1. AlCpCl2 adsorbed on Al/Ru-terminated RuAl(110): detailed balance with unit sticking on optB88-vdW//rev-vdW-DF2 (remark: the same calculation in rev-vdW-DF2 missed its lab check on binding energies; an adsorbate's ring lies on the surface, and has nearly left its metal) log10 of the desorption rate constant in s⁻¹ at 200 °C -16.2, log10 of the desorption rate constant in s⁻¹ at 300 °C -10.1, log10 of the desorption rate constant in s⁻¹ at 400 °C -5.8
2. NO adsorbed on Ru(0001) with an O precoverage of 9.8 nm⁻², supercell area of 1.02 nm²: rev-vdW-DF2 net Bader charge of the adsorbate -0.18 e, change in work function due to adsorption -0.16 eV, maximum harmonic vibrational wavenumber of the adsorbate 1824 cm⁻¹
3. orthorhombic MgZnO2 (Pmc21), tin substitutional on zinc, ordered alloy: DD-RSH-CAM (remark: a charge may not be stable; the host's gap may be too wide) E(+/2+) - E_VBM 4.31 eV, E_CBM - E(+/2+) 1.43 eV, E(0/+) - E_VBM 4.43 eV, E_CBM - E(0/+) 1.30 eV
4. cubic Rh (Fm-3m), (7 5 -1) free surface, unreconstructed (110) vicinal: RPBE on rescaled PBEsol geometries (remark: not checked against measurements) surface energy per unit area 2.22 J/m2